a-SiO2 slab carrying 1.4 free OH per nm² of surface, etch step (*O)SiF3 + HF(g) + H2O(g) → *OH + H2O(g) + SiF4(g) (HF breaking the last Si-O back bond, with H2O as the proton's relay; once the site has reacted with 2 HF), at the Si that starts bonded to F at 1.56, F at 1.57, F at 1.58 and O at 1.59 Å, whose 1.59 Å bond breaks, 1.45 nm² cell; rev-vdW-DF2//r2SCAN+rVV10 (remark: r2SCAN+rVV10 missed its lab check on barriers; a higher saddle may lie on the way; a lower adsorbed state, with the proton already passed, may exist; one patch of a glass that a learned potential made; one site of one small amorphous model; the saddle covers only a later part of the step; the surface is metastable, as it has a lower form); barrier height ΔE‡ above the adsorbed pre-reaction complex 0.93 eV; largest forward energy span between any two states of the reaction profile, including desorption 1.47 eV